Calculations on a neutral Te vacancy in GeSb2Te4 (R3m) with r²SCAN+rVV10 yield a vacancy-induced change in total magnetic moment of 0.00 Bohr magnetons.

With r2SCAN, we obtain for a neutral O monovacancy (VO) in double perovskite Bi2NiMnO6 (P21/c) a vacancy-induced change in total magnetic moment of 0.00 Bohr magnetons.

Calculations on a neutral N monovacancy (VN) in Ba3InN (P4/mbm) with r2SCAN yield a vacancy-induced change in total magnetic moment of 0.00 Bohr magnetons.

With r2SCAN, we obtain for a neutral O monovacancy (VO) in ordered Mg0.125Zn0.875O (Cm) a vacancy-induced change in total magnetic moment of 0.00 Bohr magnetons.

With r2SCAN, we obtain for a neutral Co monovacancy (VCo) in Mn3Co4Ge (I4/mmm) a vacancy-induced change in total magnetic moment of 2.17 Bohr magnetons.

With r²SCAN+rVV10, we obtain for a neutral Se vacancy in As2Te2Se (R-3m) a vacancy-induced change in total magnetic moment of 0.00 Bohr magnetons.

Calculations on a neutral O vacancy in KNaLaNbO5 (P4/nmm) with r2SCAN yield a vacancy-induced change in total magnetic moment of 0.00 Bohr magnetons.

Calculations on a neutral Tb monovacancy (v_Tb) in zircon TbVO4 with r2SCAN (remark: 4f moments left out) yield a vacancy-induced change in total magnetic moment of 1 Bohr magnetons.

Calculations on a neutral Sn monovacancy (VSn) in ErPtSn (P-62m) with r2SCAN (remark: 4f moments left out) yield a vacancy-induced change in total magnetic moment of 0.00 Bohr magnetons.

Calculations on a neutral O monovacancy (VO) in RaNb8O14 (Pbam) with r2SCAN yield a vacancy-induced change in total magnetic moment of 1.01 Bohr magnetons.

Calculations on a neutral Te monovacancy (VTe) in Al5Sb3Te3 (Pmm2) with r²SCAN+rVV10 yield a vacancy-induced change in total magnetic moment of 0.00 Bohr magnetons.

Calculations on a neutral Ba monovacancy (VBa) in BaPd2Zn3 (P6/mmm) with r²SCAN+rVV10 yield a vacancy-induced change in total magnetic moment of 0.00 Bohr magnetons.

Calculations on a neutral Cr vacancy in Cr2Rh3 (I4/mmm) with r2SCAN yield a vacancy-induced change in total magnetic moment of 1.88 Bohr magnetons.

Calculations on a neutral Te monovacancy (VTe) in In2GeTe (I-42d) with r2SCAN yield a vacancy-induced change in total magnetic moment of 0.00 Bohr magnetons.

Calculations on a neutral Ca monovacancy (VCa) in Ca2Pd2Si (Fdd2) with r2SCAN yield a vacancy-induced change in total magnetic moment of 0.00 Bohr magnetons.

Calculations on a neutral Cu monovacancy (VCu) in SrPdCu (Imma) with r2SCAN yield a vacancy-induced change in total magnetic moment of 0.00 Bohr magnetons.

With r²SCAN+rVV10, we obtain for a neutral Zn vacancy in zinc-blende ZnSe (F-43m) a vacancy-induced change in total magnetic moment of 0.00 Bohr magnetons.

With r2SCAN, we obtain for a neutral O monovacancy (VO) in Fe3Si2O8 (P21/c) a vacancy-induced change in total magnetic moment of 0.10 Bohr magnetons.

Calculations on a neutral Ni monovacancy (VNi) in Ni2Mn3O8 (C2/m) with r²SCAN+U yield a vacancy-induced change in total magnetic moment of 1.83 Bohr magnetons.

Calculations on a neutral In monovacancy (VIn) in chalcopyrite LiInTe2 (I-42d) with r2SCAN yield a vacancy-induced change in total magnetic moment of 1 Bohr magnetons.

With r2SCAN, we obtain for a neutral Cu monovacancy (VCu) in Cu2GaBS4 (I-4) a vacancy-induced change in total magnetic moment of 0.00 Bohr magnetons.

With r²SCAN+rVV10, we obtain for a neutral Te vacancy in CdInSbTe (R3m) a vacancy-induced change in total magnetic moment of 0.00 Bohr magnetons.

With r2SCAN, we obtain for a neutral O monovacancy (VO) in parakeldyshite (Na2ZrSi2O7) a vacancy-induced change in total magnetic moment of 0.00 Bohr magnetons.

With r²SCAN+rVV10, we obtain for a neutral Cd vacancy in CdZn4Se5 (I-4m2) a vacancy-induced change in total magnetic moment of 0.00 Bohr magnetons.